Within the study of a defect (r²SCAN, along one configuration coordinate), a Cu-on-Al substitution in alpha-aluminum(III) oxide is found to have a width of the defect's emission band at half its height, at 300 K of 0.73 eV and a defect's Huang-Rhys factor of 12.9.
Within the study of a defect (r²SCAN, along one configuration coordinate), a Nb-on-Te substitution in Ba₃Te₂O₉ (space group No. 194) is found to have a width of the defect's emission band at half its height, at 300 K of 0.73 eV and a defect's Huang-Rhys factor of 25.2.
A Cr-on-Bi substitution in Bi₂MoO₆ (space group No. 41) was studied in the study of a defect (r²SCAN, along one configuration coordinate), where its width of the defect's emission band at half its height, at 300 K equals 0.68 eV and its defect's Huang-Rhys factor equals 16.9.
Within the study of a defect (r²SCAN, along one configuration coordinate), a Cr-on-Tl substitution in CsTlF₄ (space group No. 57) is found to have a width of the defect's emission band at half its height, at 300 K of 0.73 eV and a defect's Huang-Rhys factor of 23.8.
Within the study of a defect (r²SCAN, along one configuration coordinate), a Cu-on-Be substitution in MgBeSn₂P₄ (space group No. 82) is found to have a width of the defect's emission band at half its height, at 300 K of 0.18 eV.
Tc on Ta's site in Li2TaNbO6 (space group R3) was studied in the study of a defect (r²SCAN, along one configuration coordinate), where its width of the defect's emission band at half its height, at 300 K equals 0.66 eV and its defect's Huang-Rhys factor equals 11.0.
Within the study of a defect (r²SCAN, along one configuration coordinate), a Ru-on-P substitution in Cu₃PSe₂S₂ (space group No. 31) is found to have a width of the defect's emission band at half its height, at 300 K of 0.11 eV.
An Ir-on-W substitution in Zn₂WO₄ (space group No. 15) was studied in the study of a defect (r²SCAN, along one configuration coordinate), where its width of the defect's emission band at half its height, at 300 K equals 0.45 eV and its defect's Huang-Rhys factor equals 11.6.
Within the study of a defect (r²SCAN, along one configuration coordinate), a W-on-Pa substitution in Li₃PaS₄ (space group No. 13) is found to have a width of the defect's emission band at half its height, at 300 K of 0.41 eV and a defect's Huang-Rhys factor of 16.9.
A Si-on-N substitution in copper(I) tetracyanoborate (CuBC₄N₄) (space group No. 215) was studied in the study of a defect (r²SCAN, along one configuration coordinate), where its width of the defect's emission band at half its height, at 300 K equals 0.16 eV.
Within the study of a defect (r²SCAN, along one configuration coordinate), a Ge-on-vanadium substitution in barium divanadate (Ba₂V₂O₇) (space group No. 2) is found to have a width of the defect's emission band at half its height, at 300 K of 0.60 eV and a defect's Huang-Rhys factor of 18.6.
Cu on Si's site in α-quartz SiO2 (space group P3221) was studied in the study of a defect (r²SCAN, along one configuration coordinate), where its width of the defect's emission band at half its height, at 300 K equals 0.70 eV and its defect's Huang-Rhys factor equals 9.0.
Within the study of a defect (r²SCAN, along one configuration coordinate), Mo on P's site in MgP2 (space group Pna21) is found to have a width of the defect's emission band at half its height, at 300 K of 0.26 eV and a defect's Huang-Rhys factor of 7.5.
A Fe-on-Al substitution in GaAl₃N₄ (space group No. 6) was studied in the study of a defect (r²SCAN, along one configuration coordinate), where its width of the defect's emission band at half its height, at 300 K equals 0.54 eV and its defect's Huang-Rhys factor equals 7.0.
Within the study of a defect (r²SCAN, along one configuration coordinate), a Cr-on-Al substitution in yttrium aluminium monoclinic (Y₄Al₂O₉) is found to have a width of the defect's emission band at half its height, at 300 K of 0.81 eV and a defect's Huang-Rhys factor of 23.3.
Within the study of a defect (r²SCAN, along one configuration coordinate), a Sb-on-O substitution in n = 3 Ruddlesden–Popper Sr₄Ti₃O₁₀ is found to have a width of the defect's emission band at half its height, at 300 K of 0.54 eV and a defect's Huang-Rhys factor of 12.2.
Within the study of a defect (r²SCAN+rVV10, along one configuration coordinate), a P-on-Se substitution in CdZn₂Se₃ (space group No. 9) is found to have a width of the defect's emission band at half its height, at 300 K of 0.27 eV and a defect's Huang-Rhys factor of 10.1.
Within the study of a defect (r²SCAN+rVV10, along one configuration coordinate), an As-on-S substitution in Ag₂HgGeSe₂S₂ (space group No. 5) is found to have a width of the defect's emission band at half its height, at 300 K of 0.27 eV and a defect's Huang-Rhys factor of 17.1.
Within the study of a defect (r²SCAN, along one configuration coordinate), C on S's site in rock-salt MgS (space group Fm-3m) is found to have a width of the defect's emission band at half its height, at 300 K of 0.52 eV and a defect's Huang-Rhys factor of 18.5.
Within the study of a defect (r²SCAN+rVV10, along one configuration coordinate), a Ga-on-Sn substitution in SnPOF₇ (space group No. 61) is found to have a width of the defect's emission band at half its height, at 300 K of 1.01 eV and a defect's Huang-Rhys factor of 52.9.
A P-on-O substitution in carbon dioxide phase I was studied in the study of a defect (r²SCAN+rVV10, along one configuration coordinate) (remark: relaxed again to a volume 8% smaller than its try's), where its width of the defect's emission band at half its height, at 300 K equals 0.54 eV and its defect's Huang-Rhys factor equals 2.9.
Lu on Ge's site in Cu2GeO3 (space group Cc) was studied in the study of a defect (r²SCAN, along one configuration coordinate), where its width of the defect's emission band at half its height, at 300 K equals 0.24 eV.
Cu on Ni's site in O1-NiO2 (space group P-3m1) was studied in the study of a defect (r²SCAN+rVV10, along one configuration coordinate), where its width of the defect's emission band at half its height, at 300 K equals 0.28 eV and its defect's Huang-Rhys factor equals 2.9.
Within the study of a defect (r²SCAN, along one configuration coordinate), Rh on Ge's site in MgGeP2 (space group I-42d) is found to have a width of the defect's emission band at half its height, at 300 K of 0.27 eV and a defect's Huang-Rhys factor of 7.4.